Simulation summary

DFT-r2SCAN predicts that cubic barium nickel germanide BaNiGe (P2_13, cubic) has a shear modulus of 28.1 GPa, a Young's modulus of 73.4 GPa, a Poisson's ratio of 0.31, a mass density of 6.31 g cm⁻³, a bulk modulus (K) of 63.0 GPa and an elastic anisotropy (universal index) of 0.03.
DFT-r2SCAN predicts that monoclinic erbium silver tungsten oxide ErAgW2O8 (C2/m, monoclinic) has a hole effective mass at 14° from the a* axis of 1.2 m_e and a hole effective mass mh* at 14° from [001] of 6.2 m_e.